Computed values

According to PBEsol, tetragonal ScMnGe in P4/nmm, No. 129 has a transverse acoustic velocity vT in polycrystalline form of 3.320 km s⁻¹ and a Debye temperature derived from elastic moduli of 435.8 K. At the WC level, the (11-20) surface of Ba2PdGe in R3m (6.7 Å film) (remark: doubtful: it includes the strain energy of another functional's geometry) shows a surface energy σ of 0.7 J m-2.